DFT results

With r²SCAN, we obtain for GePd₂Sm (space group Pnma, no. 62) a ρ of 9.63 g/cm3, an E_compound − E_competing phases of -15 meV per atom and a DOS(EF) of 0.37 per eV per atom. Calculations on Be₁₂LaNi (space group Fm3̄c, no. 226) with r²SCAN+rVV10 yield a ρ of 3.49 g/cm3, an E_compound − E_competing phases of 26 meV per atom, an E_coh per atom of 4.14 eV/atom and a DOS(EF) of 0.24 per eV per atom. With r²SCAN, we obtain for Au₂Ge₂NaTh (space group P3̄m1, no. 164) a G-modulus of 25 GPa and a Young's modulus (Y) of 63 GPa. With r²SCAN+rVV10 fit to orders, we obtain for FeGaS₃ (space group Cmc2₁, no. 36) (transition: Néel) a Weiss temperature θ from a fit to spin-configuration energies of -2740 K, a width of the magnon spectrum from mapping the energies of magnetic orders onto a spin model of 249 meV and a spin-wave velocity vsw from exchange constants fitted to different magnetic orders of 105.2 km s⁻¹.